DFT results

Al2NP [Pmn21], at 3 GPa by DFT (r2SCAN) => distance from Al to its farthest first-shell neighbor 2.000 Å, volume change -2.299 %
Ti₂Pt₂GeSn [R3m, no. 160] by DFT (PBEsol) => Debye temperature Θ_D from the average sound velocity 312.5 K